Computed values

We ran RPBE//rev-vdW-DF2 on Ru(acac)3(ads) on Ru(0001) at a precoverage of 15.7 Si nm⁻² (1.59 nm² cell, acac: acetylacetonate) (remark: the same calculation in rev-vdW-DF2 missed its lab check on clean surfaces; the search may have missed a lower arrangement of the layer) and found that its adsorption energy (negative if bound) is 0.61 eV.

When the (111) face of palladium with one silver atom incorporated substitutionally in its first atomic layer is calculated with RPBE on rescaled rev-vdW-DF2 geometries (remark: the same calculation in rev-vdW-DF2 missed its lab check on pure metals), the substitution energy (Ag taken from solid Ag, Pd returned to solid Pd) is -0.31 eV and the segregation energy (from the like site 4.5 Å deep, negative if this site is favored) is -0.29 eV.

When Ti interstitial in a-Ru₈₀P₂₀ (atom relaxed after insertion at the largest voids, unweighted mean over sites) is calculated with DFT-r2SCAN (remark: this method missed its lab check; a learned potential made the glass; other atoms move most in some hops; single hops understate the barrier to diffusion), the barrier of the easiest single hop is 1.74 eV.

We ran ωB97M-V/C-PCM//B3LYP-D4 on Si–H oxidation in Si(GeH₃)₂(SiH₃)–H (SiGe cluster model) by H₂O₂(aq) (explicit solvation by 3 extra waters, 1 molar etchant, oxidation in more than one elementary step) (remark: this method missed its lab check; in ωB97M-V/SMD it lies below a neighboring minimum, so is no barrier from that side) and found that its Gibbs energy of the first transition state relative to the separated reactants (Si-O forms and 2 H transfers, 25 °C) is 106.4 kJ/mol.

We ran r2SCAN on r2SCAN+rVV10 geometries on reacted MoO2Cl2 (split into ClMoO2 (on In and O) and Cl (on In)) on bare bixbyite In2O3(111) (coverage 0.56 per nm²) (remark: other products may be lower) and found that its shift of the vacuum level by the adsorbate (relative to the adsorbate-free surface) is 0.12 eV.

When vacancy-assisted silver migration in Mo₂N (dimolybdenum nitride) (space group I4₁/amd) (Mo-site substitutional–vacancy pair, vacancy also on the Mo site) is calculated with PBEsol on r2SCAN geometries (remark: the same calculation in r2SCAN missed its lab check; the host's order may not be its lowest; the perfect host can distort, which makes this less sure; may not be converged with the cell's size), the activation energy of diffusion at a fixed vacancy concentration is 2.95 eV.

When an O atom (bonded to 3 Hf at 2.03 to 2.23 Å; 2.6 Å from the defect's centre; 4.5 Å into the amorphous HfO2 from the electrode's outer plane) at an O vacancy (4.2 Å into the amorphous HfO2 from the electrode's outer plane) in a stack of a-HfO₂ between two TiN(001) contacts (5.2 extra O/nm²) is calculated with r2SCAN ΔSCF (remark: atoms' shifts narrowly missed their lab check; one small model of the interface; the stack has a lower, rebuilt form; includes a wider rearrangement of the stack; atoms move off their sites; the defect has rebonded away from its first site; the oxide's binding energies are probably too high), the core-level O 1s binding energy (from the Fermi level, calibrated to one measured line) is 530.53 eV.

When the Ne + Cs system (two neutral atoms in free space) (lowest state identified, negative values mean the cesium end is negative) is calculated with scalar-relativistic r2SCAN, the dipole moment (0.6 Å apart) is 1.82 D, the dipole moment (0.7 Å apart) is 4.59 D, the dipole moment (0.8 Å apart) is 3.46 D, the dipole moment (0.9 Å apart) is 3.11 D, the dipole moment (1 Å apart) is 2.80 D and the dipole moment (1.1 Å apart) is 2.34 D.

When gaseous ZnMe2(SMe2) (name: (dimethyl sulfide)dimethylzinc) is calculated with B2GP-PLYP-D3(BJ)//ωB97X-D3(BJ) (remark: not checked against measurements; the ion is at best metastable), the anion vertical detachment energy (the anion is in loosely held pieces) is 3.49 eV.

When the rhenium interstitial in diamond cubic silicon (total magnetic moment 1 μB for q = 0 and 2 μB for q = -1) is calculated with HSE06 + one-dimensional multiphonon theory (remark: the spin is unsure; such values missed their lab check badly, and real capture can be far faster), the direct multiphonon capture cross-section at 300 K (electron capture at charge 0) is 6.3e-16 cm², the direct multiphonon capture cross-section at 150 K (electron capture at charge 0) is 7.9e-16 cm², the direct multiphonon capture cross-section at 450 K (electron capture at charge 0) is 5.4e-16 cm², the direct multiphonon capture coefficient at 300 K (electron capture at charge 0) is 1.3e-08 cm³/s and the activation energy of the capture cross-section near 300 K (electron capture at charge 0) is -0.01 eV.

We ran rev-vdW-DF2 on Co(CH3NC(CH3)NCH2) adsorbed on Co/Si-terminated CoSi(100) precovered with 6.8 SiCl per nm² (1.17 nm² cell) (remark: the layer has a lower arrangement that the search missed) and found that its Co-N bond length within the adsorbate is 1.89 Å.

When H at a vacancy trap on the Nb sublattice of NbAl₃ (niobium trialuminide) (space group I4/mmm) (H at a site neighboring 4 Al) is calculated with DFT-r2SCAN (remark: not checked against measurements), the binding energy of interstitial H to the vacancy (positive if they attract, without zero-point energy) is 0.20 eV and the binding energy of interstitial H to the vacancy (positive if they attract, with zero-point energy) is 0.25 eV.

We ran transition-state theory on optB88-vdW//r2SCAN+rVV10 on the reaction WF6 → WF5* + F* at a full inhibitor layer of aniline (bound by aniline → C6H6N* + ½ H2; 4.5 per nm²) on pristine (100) surface of TiN (1.78 nm² supercell, gas pressure 10 Pa) (remark: not checked against measurements; from a constrained structure, not a true saddle; other bonds change too; the top may be a constrained point on the way into the layer; with estimated vibrations) and found that its log10 of the net rate per site in s⁻¹, ignoring competing reactions (250 °C) is -8.0, its log10 of the net rate per site in s⁻¹, ignoring competing reactions (400 °C) is -6.2 and its log10 of the net rate per site in s⁻¹, ignoring competing reactions (550 °C) is -4.9.

When the reaction O-SiH2(NEt2)* + NH2 → O-SiH2(NEtCHMe)* + NH3 (hydrogen abstraction by a radical; following O-H* + SiH2(NEt2)2 → O-SiH2(NEt2)* + HNEt2; the grafted Si is bonded to one O of the surface) on α-cristobalite SiO₂(101) surface with 4.9 single silanol groups/nm² (simulation cell of area 1.63 nm²) is calculated with rev-vdW-DF2//r2SCAN+rVV10 (remark: not checked against measurements), the reaction energy (from the separated reactants to the separated products) is -0.75 eV, the reaction energy (from the separated reactants to the adsorbed products, before desorption) is -0.91 eV and the desorption energy of the gaseous product is 0.16 eV.

When gaseous PCl2 (name: phosphorus dichloride) is calculated with r2SCAN-D4//ωB97X-D3(BJ) (remark: not checked against measurements), the vertical ionization energy is 8.80 eV, the adiabatic ionization energy is 8.69 eV, the vertical electron affinity is 1.17 eV, the adiabatic electron affinity is 1.42 eV and the anion vertical detachment energy is 1.57 eV.

When the nitrogen-on-oxygen substitutional defect in amorphous indium-gallium-zinc oxide (In:Ga:Zn molar ratio of 3:1:2) (O site, d(Zn–O) = 1.93, 1.94 Å and d(In–O) = 2.05 Å in the defect-free cell) is calculated with DFT-HSE06 (remark: a learned potential made the glass; not checked against measurements, and a related check on crystals missed; a single hole may be bound too weakly; one site in one model), the transition level below conduction band (+1/0) is 0.84 eV, the transition level below conduction band (0/-1) is 0.30 eV, the transition level above valence band (+1/0) is 1.36 eV and the transition level above valence band (0/-1) is 1.90 eV.